reaction TaClBr3(g) + e⁻ → TaClBr2⁺(g) + Br⁻(g) + e⁻ / B2GP-PLYP-D3(BJ)//ωB97X-D3(BJ) (remark: not checked against measurements) / thermodynamic threshold energy at 0 K: 7.91 eV
regular network Ga-O bond near the interface of a-InGaZnO4 with an a-Al2O3 overlayer, 2.3 Å into the amorphous InGaZnO4 from interface 1, total charge 0, reaction: among the atoms of Ga-O + H2, a step that breaks Ga-O, In-O, In-O, In-O, Zn-O, Zn-O, Zn-O, O-Al and H-H and forms In-O, In-O, Zn-O, Zn-H, Zn-O, O-H and O-Al / r2SCAN + transition-state theory with a kT/h prefactor (remark: one path at one site in one model; a more direct path may be much lower; may include a change elsewhere in the stack; not checked against measurements) / log10 of the ZPE-corrected forward rate constant in s⁻¹ at 125 °C: 1.0 / log10 of the ZPE-corrected forward rate constant in s⁻¹ at 400 °C: 6.1 / log10(k_rev/s⁻¹) with zero-point energy correction at 125 °C: 10.2 / log10(k_rev/s⁻¹) with zero-point energy correction at 400 °C: 11.6